Computed values

Compound & Symmetry & Functional & Remark & ΔE_mix vs. R-3 SrB2PbS6 and R-3 SrB2SnS6 [meV per atom] \\
\hline
Sr2B4SnPbS12 & P-1 & r²SCAN & doubtful: it includes the strain energy of another functional's geometry & 0.196 \\